First-principles data

La₂W₄SiGe₃C₂ [I4mm]; revTPSS; mean density of states in a window of roughly ±0.4 eV centred on E_F: 0.450 states/eV per atom
Zr₄PtAg [P4/mmm]; r2SCAN; mean density of states in a window of roughly ±0.4 eV centred on E_F: 0.586 states/eV per atom
La₄SnGe₃ [Cm]; BEEF-vdW; mean density of states in a window of roughly ±0.4 eV centred on E_F: 0.833 states/eV per atom
NbVSe5 [Pnma]; r2SCAN; mean density of states in a window of roughly ±0.4 eV centred on E_F: 0.390 states/eV per atom
BiSb₅As₃Se₃ [Cm]; PBEsol (remark: doubtful: the cells may differ in a second way, such as a distortion that only some of them made, so their differences needn't come from the stated change); mean density of states in a window of roughly ±0.4 eV centred on E_F: 0.482 states/eV per atom; highest zone-center phonon frequency of the computed cell: 157.5 cm⁻¹
Zr₂VCrGe₂ [Immm]; r2SCAN+rVV10 (remark: doubtful: the cells may be in different spin or electronic states, so their differences needn't come from the stated change); mean density of states in a window of roughly ±0.4 eV centred on E_F: 0.435 states/eV per atom
CoPtCu₁₀ [C2/m]; HSE06; mean density of states in a window of roughly ±0.4 eV centred on E_F: 0.232 states/eV per atom; spin polarisation in the vicinity of the Fermi level: -4.28 %; maximum spin magnetic moment on a single atom: 2.013 μB; excess enthalpy over a mechanical mixture of Cmmm PtCu₅ and Cmmm CoCu₅: -2.872 meV per atom
ThCr2Si2-type GdIr₂Si₂; MGGAC; mean density of states in a window of roughly ±0.4 eV centred on E_F: 0.293 states/eV per atom; maximum spin magnetic moment on a single atom: 6.891 μB